Formula	Case	Method	Remark	ΔEB(Ga 1s, initial state) with respect to the pristine-film Ga average [eV]	Initial-state gallium 1s core-electron binding energy minus that of the same atom without the defect [eV]
amorphous form of InGaZnO4	Ga atom (bonded to 4 O; to 5 O without the defect; 2.29 Å from the defect) at an O vacancy (charge +2; the missing O was bonded to 1 In, 1 Ga and 1 Zn; nearest metals In at 2.1 Å, Ga at 2.3 Å, Zn at 2.4 Å, In at 3.0 Å and In at 3.4 Å)	r²SCAN	not checked against measurements; a learned potential made the glass; without the cell's charged background, about 0.2 eV higher per unit of positive charge; with the core hole its sign may differ	0.53	0.42
amorphous In-Ga-Zn oxide (In:Ga:Zn = 4:2:3)	Ga atom (bonded to 4 O; 2.87 Å from the defect) at an O vacancy (charge 0; the missing O was bonded to 1 In and 2 Ga; nearest metals Ga at 1.5 Å, In at 1.7 Å, Ga at 2.9 Å, In at 3.0 Å and Zn at 3.2 Å)	r²SCAN	not checked against measurements; a learned potential made the glass; with the core hole its sign may differ	0.14	0.23